| Formula | System | Functional | Remark | Total cross section for ionization by electron impact at 10 eV [Å²] | Total cross section for ionization by electron impact at 12 eV [Å²] | Total cross section for ionization by electron impact at 15 eV [Å²] | Total cross section for ionization by electron impact at 20 eV [Å²] | Total cross section for ionization by electron impact at 30 eV [Å²] | Total cross section for ionization by electron impact at 50 eV [Å²] |
|---|---|---|---|---|---|---|---|---|---|
| gaseous VS2 | name: vanadium disulfide | binary-encounter-Bethe (BEB) theory on Hartree-Fock orbitals with an ωB97M-V threshold | not checked against measurements; its ionization threshold is unsure; Hartree-Fock's electronic state may differ from DFT's | 0.105 | 0.881 | 2.78 | 5.37 | 8.40 | 10.4 |
| gaseous SiMe2 | name: dimethylsilicon | binary-encounter-Bethe (BEB) theory on Hartree-Fock orbitals with an ωB97M-V threshold | not checked against measurements | 0.568 | 1.18 | 2.19 | 4.51 | 7.53 | 9.64 |
| gaseous MoMeF | name: fluoro(methyl)molybdenum | binary-encounter-Bethe (BEB) theory on Hartree-Fock orbitals with an ωB97M-V threshold | not checked against measurements; Hartree-Fock's electronic state may differ from DFT's | 0.238 | 0.656 | 1.56 | 3.51 | 6.19 | 8.35 |
| gaseous NbF2Cl2 | name: dichlorodifluoroniobium | binary-encounter-Bethe (BEB) theory on Hartree-Fock orbitals with an ωB97M-V threshold | not checked against measurements; Hartree-Fock's electronic state may differ from DFT's | 0.103 | 0.248 | 0.898 | 3.13 | 6.76 | 10.0 |